Computed values

According to rev-vdW-DF2, Hdmpd adsorbed on Ru(0001) (Hdmpd: 2,4-dimethyl-1,3-pentadiene) has a shortest bond from adsorbate C to surface Ru of 2.13 Å, a C-H bond length within the adsorbate of 1.14 Å and a longest C-C bond length within the adsorbate of 1.52 Å.
According to DFT-r2SCAN, an O atom (bonded to 2 In and 1 Zn at 1.92 to 2.11 Å) in a-InGaZnO4 (defect-free, quenched sample 1) (remark: such values missed their lab check; a learned potential made the glass) has a quadrupole coupling C_Q of ¹⁷O of 3.34 MHz and a field-gradient asymmetry η of 0.15.
According to transition-state theory on rev-vdW-DF2//r²SCAN+rVV10, the reaction [C4H10O3P]* + Ru(tmm)(CO)3 → [C4H10O3P]Ru(tmm)(CO)2* + CO (Ru(tmm)(CO)3 = tricarbonyl(trimethylenemethane)ruthenium) at a full inhibitor layer of butylphosphonic acid (bound by BuPO3H2 + H* → PC4H10O3* + H2; 5.1 per nm²), less one molecule per cell, on Si(100)-(2×1):H with one H per dimer atom (1.18 nm² cell, gas at 10 Pa) (remark: not checked against measurements; from a constrained structure, not a true saddle; with estimated vibrations) has a log10 of the net rate per site in s⁻¹, ignoring competing reactions (150 °C) of -22.6, a log10 of the net rate per site in s⁻¹, ignoring competing reactions (250 °C) of -18.1 and a log10 of the net rate per site in s⁻¹, ignoring competing reactions (350 °C) of -15.1.
At the DFT-HSE06 level, substitutional niobium on the molybdenum sublattice of an unsupported 2H-MoS2 monolayer at 2% tensile biaxial strain (remark: such values missed their lab check) shows a transition level above valence band (+1/0) of -0.25 eV, a transition level below conduction band (+1/0) of 2.00 eV, a transition level relative to the vacuum level (+1/0) of -6.53 eV, a transition level above valence band (0/-1) of 0.60 eV, a transition level below conduction band (0/-1) of 1.15 eV and a transition level relative to the vacuum level (0/-1) of -5.67 eV.
According to r²SCAN+rVV10, a rearranged form of amorphous Al2O3 with F, after replacing 3.6 O per nm² by 2 F each (1.11 nm² cell) (remark: a rebuilt layer, which a real surface needn't reach; from a provisional projection; one patch of a glass that a learned potential made) has a mean ICOHP of the intact back bonds to F, O before the modification (surface Al bonded to 1 F of the added atoms) of -5.19 eV and a mean ICOHP of the intact back bonds to F, O after the modification (surface Al bonded to 1 F of the added atoms) of -5.12 eV.
According to DFT-PBEsol, the tetragonal polymorph of Hf0.5Zr0.5O2 (P42/nmc) with silicon replacing 18.8% of the host cations (stress-free, one quasi-random Hf13Zr13Si6O64 cell) (remark: the same calculation in r2SCAN+rVV10 missed its lab check; the tetragonal cell is distorted, and is tetragonal only on average; the cell is held, and may deform if free) has a mean static permittivity (at fixed strain) of 28.8, a lowest principal static permittivity (at fixed strain) of 21.5, a middle principal static permittivity (at fixed strain) of 27.2 and a highest principal static permittivity (at fixed strain) of 37.8.
At the detailed balance with unit sticking on rev-vdW-DF2 level, CH3I on Cu(111) (remark: this method missed its lab check on binding energies) shows a log10 of the desorption rate constant in s⁻¹ (200 °C) of 9.1, a log10 of the desorption rate constant in s⁻¹ (300 °C) of 10.0 and a log10 of the desorption rate constant in s⁻¹ (400 °C) of 10.6.
At the harmonic transition-state theory on rev-vdW-DF2 level, the reaction SiC* → C* + Si* on Si-terminated TaSi2(10-12) (remark: this method missed its lab check on barriers; the saddle has no imaginary mode on a rigid slab; the surface itself rearranges) shows a log10 of the forward rate constant in s⁻¹ (200 °C) of 0.1, a log10 of the forward rate constant in s⁻¹ (300 °C) of 2.4 and a log10 of the forward rate constant in s⁻¹ (400 °C) of 4.0.
According to RPBE ΔSCF on r²SCAN+rVV10 geometries, a surface Mo atom (bonded to 10 Mo, and to Cl of the adsorbate; level with the adsorbate-free surface's top heavy atom; one of 6 alike) beside reacted Cl2 (split into 2 × Cl (on Mo)) on clean Mo(110) (coverage 0.89 per nm²) (remark: other products may be lower) has a core-level Mo 3d5/2 binding energy (from the Fermi level, calibrated to one measured line) of 227.73 eV and a core-level Mo 3d5/2 binding-energy shift (relative to the substrate's own line) of -0.17 eV.
At the PBE0-D3(BJ)//ωB97X-D3(BJ) level, the gas-phase dissociative electron attachment e⁻ + Cu(PMe3) → Cu⁻ + PMe3 (remark: not checked against measurements) shows a thermochemical threshold energy at 0 K of -0.22 eV.
According to LAK on r²SCAN geometries, an O atom (bonded to 4 In; to 3 In without the defect; 3.27 Å from the defect) at interstitial H (charge -1; as a hydroxyl; nearest metals In at 2.4 Å, In at 2.5 Å, In at 2.6 Å, In at 2.8 Å and In at 3.1 Å) in a-In2O3 (remark: such values missed their lab check; a learned potential made the glass; the structure isn't a minimum in HSE06; metals trap two of the electrons, and in HSE06 such forms are almost never as stable as charge +1; includes a lasting rearrangement of the glass) has a quadrupole coupling C_Q of ¹⁷O of 2.45 MHz.
At the HSE06-D3(BJ)//r²SCAN+rVV10 with a ωB97M-V cluster correction level, the etch step (*Ge)2(*GeF)SiF + F(g) → (*Ge)2SiF2 + *GeF• (F• breaking the Si-Ge dimer bond, from the Si side) on Si0.5Ge0.5(100) (2×1) reconstruction with one F on each atom of the dimers (at a site where one Si atom starts bonded to F at 1.59, Ge at 2.38, Ge at 2.39, Ge at 2.46 Å, 1.22 nm² cell) (remark: not checked against measurements; one random arrangement of the alloy) shows a reaction energy (from the separated reactants to the product) of -4.42 eV.
At the CCSD(T)//ωB97X-D3(BJ) level, the gas-phase ion-pair formation e⁻ + Hacac → CH3C(OH)CHCO⁺ + CH3⁻ + e⁻ (parent molecule: acetylacetone (enol)) (remark: not checked against measurements) shows a thermochemical threshold energy at 0 K of 10.00 eV.
At the r²SCAN-D4//PBE0-D3(BJ) level, the gas-phase reaction Li(allyl) → Li + allyl (remark: not checked against measurements) shows a bond dissociation enthalpy at 298 K of 195.6 kJ/mol.
At the r²SCAN+rVV10 level, the band of the antisymmetric deformation of CH3 bonded to Si (6 modes per cell) at the reacting site after the step O-H* + SiMe3(NMe2) → O-SiMe3* + HNMe2 on 4H-SiC(0001), with one OH on each top Si atom (1.0 nm² cell) (remark: an idealized termination; the product may have lower forms) shows a harmonic wavenumber of the band's lowest mode of 1427 cm-1, a harmonic wavenumber of the band's highest mode of 1481 cm-1, a harmonic wavenumber (as seen by a field normal to the surface) of 1467 cm-1 and a harmonic wavenumber (as seen by a field parallel to the surface) of 1455 cm-1.
According to RPBE + dilute-defect thermodynamics with r²SCAN vibrations, Ru_Al in AlRu [Pm-3m, #221] (remark: not checked against measurements; uses lower magnetic states in which it wasn't relaxed) has a log10 of the equilibrium concentration per lattice site at 400 °C (stoichiometric crystal) of -7.4, a log10 of the equilibrium concentration per lattice site at 400 °C (0.2 at.% excess Al) of -12.0 and a log10 of the equilibrium concentration per lattice site at 400 °C (0.2 at.% excess Ru) of -2.7.
At the LC-ωPBE-D3(BJ)/SMD//B3LYP-D4 with no outer waters level, the aqueous conversion of [Si(H2SiO4)(OH)3]⁻ (tetrahedral, singlet, ligand bound by 1 O, protonated at O ×2) to [Si(H3SiO4)(OH)4]⁻ (trigonal bipyramidal, singlet, ligand bound by 1 O, protonated at O ×3) (balanced by liquid water; ligand, in any protonation state: silicate) (remark: not checked against measurements) shows a standard Gibbs energy change at 25 °C of 16.9 kJ/mol.
According to HSE06 ΔSCF on r²SCAN+rVV10 geometries, an I atom (in HfI2; bonded to Hf) of the adsorbed product of the step O-H* + O-HfI3* → (O)2HfI2* + HI (earlier: HfI4 binds at O-H and loses I as HI) on hydroxylated m-HfO2(-111) slab with 2.3 singly coordinated and 2.3 bridge-bonded OH groups per nm² of surface (coverage 0.76 per nm²) (remark: its lab check passed, but had no case like this; the product may have lower forms) has a core-level I 3d5/2 binding energy (from the vacuum level of the adsorbate-free surface, calibrated to one measured line) of 624.19 eV.
According to PBEsol + Landauer transport, the bcc Mo(110) / 9 atomic planes of O-terminated monoclinic MoO2(010) / hcp Ru(0001) junction (listed from the bottom up, matched at 23:6:27 surface cells, strained by up to 4%, each crystal's close-packed rows turned from the last one's by 5° then 24°) (remark: the same calculation in r2SCAN missed its lab check on sharp joins of pure metals; an idealized interface; a layer is distorted or partly rebuilt; its magnetic state is unsure; a lower structure may exist) has a specific resistance of 3.37 fΩ m², a mean electron reflection probability (incident from the lower Mo) of 79.1 %, a mean electron reflection probability (incident from the upper Ru) of 85.6 % and a Landauer conductance per area of 0.2445 ×10¹⁵ S/m².
According to r²SCAN+rVV10, ZnO in the NaCl (B1) structure containing 16.7% sodium and 16.7% aluminum on the metal sites (stress-free, one quasi-random Zn32Na8Al8O48 cell) (remark: not checked against measurements) has a lattice constant a of 4.245 Å.
At the r²SCAN+rVV10//rev-vdW-DF2 level, the reaction Si3H8* + F* → SiH3SiH2SiH2* + HF* on Si-terminated NbSi2(10-12) (remark: not checked against measurements) shows a reaction energy (each species adsorbed separately) of 0.82 eV.
According to ωB97M-V//ωB97X-D3(BJ), the gas-phase dissociation TaCl4⁺ → TaCl3⁺ + Cl (remark: not checked against measurements) has a dissociation energy at 0 K of 4.71 eV.
At the r²SCAN-D4//PBE0-D3(BJ) level, the gas-phase reaction SbH2(SH) → SbH2 + SH (remark: not checked against measurements) shows a bond dissociation enthalpy at 298 K of 243.9 kJ/mol.
According to PBEsol + Boltzmann transport with a constant relaxation time, TlSc3B [Pm-3m, #221] (r2SCAN structure) (remark: the same calculation in r2SCAN missed its lab check on Hall coefficients for a constant mean free path) has an ordinary weak-field Hall coefficient at 295 K (negative if electron-like) of 8.54 ×10⁻¹⁰ m³/C.